* tetragonal YCo4Sn6 (No. 121): HSE06 density of states within about 0.4 eV of the Fermi level 0.408 states/eV per atom
* trigonal Y3AuAl3Si2 (No. 157): rMS-RPBEl density of states within about 0.4 eV of the Fermi level 0.435 states/eV per atom
* Hf2ZrFe9 (R-3m): r²SCAN+rVV10 density of states within about 0.4 eV of the Fermi level 0.491 states/eV per atom, spin polarisation near the Fermi level -17.24 %, largest spin moment on one atom 2.605 μB
* half-Heusler MgPdSb (No. 216), Sn_Sb, 12.5% Sn: HSE06 density of states within about 0.4 eV of the Fermi level 0.316 states/eV per atom
* tetragonal LaCuGa6 (No. 123): PBEsol density of states within about 0.4 eV of the Fermi level 0.261 states/eV per atom
* cubic Ta3Pd (No. 223), neutral V_Ta, 32-atom cell: OFR2 density of states within about 0.4 eV of the Fermi level 0.855 states/eV per atom
* SiC (Cm), P substituting for Si (site 7 of 7), 14.3% P: r²SCAN+rVV10 density of states within about 0.4 eV of the Fermi level 0.075 states/eV per atom
* hexagonal Pt2BiSb (No. 187), neutral Pt_i, 32-atom cell: HSE06 density of states within about 0.4 eV of the Fermi level 0.430 states/eV per atom
* cubic W3Ge (No. 223): PBEsol density of states within about 0.4 eV of the Fermi level 0.463 states/eV per atom
* CaRuPd2Ga4 (R-3m), Hf substituting for Ca, 1 in 4: PBEsol density of states within about 0.4 eV of the Fermi level 0.397 states/eV per atom
* trigonal Hf3Zr6Ti3Fe2Se4 (No. 157): PBEsol density of states within about 0.4 eV of the Fermi level 0.804 states/eV per atom, energy of mixing from Hf3Zr3FeSe2 and Zr3Ti3FeSe2 in the P31m structure 30.17 meV/atom
* tetragonal Ni2AuZn (No. 123): r2SCAN density of states within about 0.4 eV of the Fermi level 0.725 states/eV per atom, spin polarisation near the Fermi level -56.68 %, largest spin moment on one atom 0.390 μB
* rhombohedral HfNb2Fe9 (No. 166): r2SCAN density of states within about 0.4 eV of the Fermi level 0.734 states/eV per atom, spin polarisation near the Fermi level 6.13 %, largest spin moment on one atom 2.600 μB
* Ta5MoN6 (P-6), P substituting for N, 5.56% P: r2SCAN density of states within about 0.4 eV of the Fermi level 0.291 states/eV per atom
* trigonal ThNiAl (No. 157): r²SCAN+rVV10+SOC density of states within about 0.4 eV of the Fermi level 0.538 states/eV per atom
* orthorhombic Ru7IrSi8 (No. 69), neutral V_Ru (site 3 of 3), 32-atom cell: HISS (remark: doubtful) density of states within about 0.4 eV of the Fermi level 0.118 states/eV per atom
* L12 Ag3In, Sr_Ag, 1 in 24: r²SCAN-L density of states within about 0.4 eV of the Fermi level 0.340 states/eV per atom
* trigonal TiTa3Co7Cu (No. 156), neutral Co_Ta (next to 12 Co, 3 Ta and 1 Ti), 36-atom cell: PBEsol density of states within about 0.4 eV of the Fermi level 1.298 states/eV per atom, spin polarisation near the Fermi level -14.75 %, net spin moment of the cell 10.07 μB, largest spin moment on one atom 0.975 μB
* hexagonal Hf5Si3 (No. 193), K_Hf (15-fold site), 1 in 20: r2SCAN density of states within about 0.4 eV of the Fermi level 0.463 states/eV per atom
* NaCl-type InAs: HSE06 density of states within about 0.4 eV of the Fermi level 0.491 states/eV per atom
* cubic HfZr3N (No. 221): PBEsol density of states within about 0.4 eV of the Fermi level 0.822 states/eV per atom, shear modulus (Hill average) 80.10 GPa, Young's modulus (Hill average) 203.5 GPa, elastic constant C11 236.2 GPa, elastic constant C12 103.3 GPa, elastic constant C44 90.77 GPa
* monoclinic NiGa2Al (No. 11), neutral V_Al, 24-atom cell: HSE06 density of states within about 0.4 eV of the Fermi level 0.248 states/eV per atom
* tetragonal Ca2Pt3InAl4 (No. 115), neutral In_i, 30-atom cell: PBEsol density of states within about 0.4 eV of the Fermi level 0.429 states/eV per atom
* rhombohedral Ti2InN (No. 160), neutral V_In, 28-atom cell: HSE12 density of states within about 0.4 eV of the Fermi level 0.394 states/eV per atom
* monoclinic MgHf4S8 (No. 12), N_S (site 2 of 3), 1 in 16: r²SCAN+SOC density of states within about 0.4 eV of the Fermi level 0.307 states/eV per atom
* tetragonal Ba2GaBi5 (No. 107), Pb_Bi (12-fold site), 1 in 20: PBEsol (remark: doubtful) density of states within about 0.4 eV of the Fermi level 0.493 states/eV per atom
* hexagonal Zr2Fe3Ni (No. 194), neutral V_Fe, 36-atom cell: r2SCAN (remark: doubtful) density of states within about 0.4 eV of the Fermi level 0.890 states/eV per atom, spin polarisation near the Fermi level -2.45 %, net spin moment of the cell 10.35 μB, largest spin moment on one atom 2.609 μB
* SrZrCu10 (Pmmm), Pd substituting for Cu (site 2 of 5), 1 in 20: r2SCAN density of states within about 0.4 eV of the Fermi level 0.508 states/eV per atom
* tetragonal WFe2Ni (No. 123), Mn_Fe, 1 in 16: PBEsol density of states within about 0.4 eV of the Fermi level 0.862 states/eV per atom, spin polarisation near the Fermi level -21.14 %, net spin moment of the cell 13.08 μB, largest spin moment on one atom 1.297 μB
* rhombohedral BaSr2Cu (No. 160), neutral V_Cu, 28-atom cell: SOGGA11 density of states within about 0.4 eV of the Fermi level 1.154 states/eV per atom
* tetragonal Ta6AuSb (No. 115): TASK density of states within about 0.4 eV of the Fermi level 0.806 states/eV per atom
* tetragonal TiVGe (No. 129), As_Ge, 1 in 8: r²SCAN+SOC density of states within about 0.4 eV of the Fermi level 0.540 states/eV per atom